First-principles data

rutile germania, Cu_{i} diffusion, 2+ charge state, unpaired electrons: 1 by CCSD(T) embedded in RPA+ (remark: this method missed its lab check) => [0 0 1] migration barrier 0.36 eV
NdEr3S6 in P21/m, N_{S}, 2e position (0.39, 0.25, 0.56), grown under conditions most conducive to this defect by r2SCAN with HSE06 band edges (remark: further charges may be stable) => formation energy at the VBM for charge state +1 2.89 eV, formation energy at the VBM for charge state 0 2.14 eV, formation energy at the VBM for charge state -1 2.35 eV